* trigonal CdPtSbO$_{6}$ (#163): DFT (r2SCAN) energy of formation -1.08 eV/atom
* monoclinic KCrP$_{2}$Se$_{7}$ (#5): r2SCAN+rVV10 energy of formation -0.51 eV/atom
* CuMnO2F2 (Cmmm): r2SCAN+U+rVV10 energy of formation -1.73 eV/atom
* monoclinic MnPd$_{8}$Ge$_{2}$ (#8): DFT (r2SCAN) energy of formation -0.39 eV/atom
* orthorhombic AgCrSnSe$_{3}$ (#63): DFT (r2SCAN) energy of formation -0.49 eV/atom
* Sr2Cu6Sb5 (I4/mmm): DFT (r2SCAN) energy of formation -0.33 eV/atom
* tetragonal W$_{3}$MoCr$_{4}$ (#123): DFT (r2SCAN) energy of formation 0.15 eV/atom
* K3U3GeS8 (R-3m): r2SCAN+rVV10 energy of formation -1.56 eV/atom
* Fe2RuPt9 (P4/mmm): DFT (r2SCAN) energy of formation -0.19 eV/atom
* triclinic Y$_{3}$TaO$_{7}$ (#1): DFT (r2SCAN) energy of formation -3.60 eV/atom
* orthorhombic HfFe$_{4}$Si$_{2}$ (#58): DFT (r2SCAN) energy of formation -0.38 eV/atom
* La4Zn3 (R-3m): DFT (r2SCAN) energy of formation -0.22 eV/atom
* orthorhombic Mg$_{2}$Ga (#62): DFT (r2SCAN) energy of formation -0.14 eV/atom; vs lab value: Mg2Ga (P-62c): formation enthalpy = -35.1 kJ/mol, or -0.12126 eV/atom (referred to solid Mg and solid Ga)
* tetragonal Cs$_{3}$GaF$_{7}$ (#127): DFT (r2SCAN) energy of formation -2.73 eV/atom
* monoclinic FeRhAs (#11): DFT (r2SCAN) energy of formation -0.24 eV/atom
* monoclinic Ni$_{2}$MnTe$_{3}$ (#12): DFT (r2SCAN) energy of formation -0.27 eV/atom